Calculated properties

crystal	system	functional	remark	binding energy Eb of the iridium 4f7/2 level with respect to the Fermi energy after calibration to one experimental line [eV]	binding energy offset of the iridium 4f7/2 photoemission peak from the substrate's own peak [eV]
uncovered (111) face of iridium	surface Ir atom (bonded to 9 Ir, and to F of the adsorbate; level with the adsorbate-free surface's top heavy atom; one of 2 alike) beside intact adsorbed TiF4, areal coverage of 0.98 per square nanometer	PBEsol ΔSCF on r2SCAN+rVV10 geometries	its lab check passed, but had no case like this	60.69	-0.12